Simulation summary

## amorphous In-Ga-Zn oxide (In:Ga:Zn = 2:1:1), O atom (neighbours Ga at 1.85 Å (which has 4 O), Zn at 1.91 Å (4 O), In at 2.23 Å (5 O), In at 2.24 Å (6 O); 3.13 Å from the defect) at an O vacancy (charge +2; the missing O was bonded to 1 In and 2 Ga; nearest metals Ga at 1.7 Å, Ga at 2.2 Å, In at 2.3 Å, Zn at 3.1 Å and In at 3.3 Å), 1 eV broadening, energy scale calibrated to ZnO's measured peak
r2SCAN with a full core hole results
remark: such values missed their lab check; a learned potential made the glass; includes a lasting rearrangement of the glass
peak energy of the O K-edge absorption (5th of 5 peaks): 546.6 eV

## amorphous ternary oxide containing indium and gallium in a mole ratio of 2 to 1, O atom (neighbours In at 2.07 Å (which has 5 O), In at 2.08 Å (5 O), In at 2.11 Å (6 O)), defect-free quenched configuration #6, spectral broadening 1 eV, measured ZnO peak used as the energy calibration standard
LAK with a full core hole on r2SCAN geometries results
remark: such values missed their lab check; a learned potential made the glass
peak energy of the O K-edge absorption (5th of 5 peaks): 547.0 eV

## amorphous In-Ga oxide (In:Ga = 1:2), O atom (neighbours Ga at 1.75 Å (which has 3 O), In at 2.15 Å (5 O), In at 2.26 Å (7 O); 2.79 Å from the defect) at an O vacancy (charge +2; the missing O was bonded to 2 Ga; nearest metals Ga at 2.2 Å, Ga at 2.7 Å, Ga at 2.9 Å, In at 3.4 Å and In at 3.5 Å), 1 eV broadening, energy scale calibrated to ZnO's measured peak
r2SCAN with half a core hole results
remark: such values missed their lab check; a learned potential made the glass
peak energy of the O K-edge absorption (5th of 5 peaks): 546.1 eV